DFT results

| Formula | Symmetry | System | Theory | Remark | Highest Γ-point phonon frequency [cm^-1] |
|---|---|---|---|---|---|
| HfTaNb2N4 | P3m1 | - | PET-MAD-S 1.6 (machine-learned potential) | without LO-TO splitting | 724 |
| ordered Ta0.5Nb0.5Ru | #123 | -2.4% biaxial strain parallel to (001) | GGA-PBE | without LO-TO splitting | 196 |